formula & space group & functional & calculated band gap [eV] \\
\hline
Ba6 O8 Pb1 & Fm$\bar{3}$m, #225 & HSE06 & 2.36 \\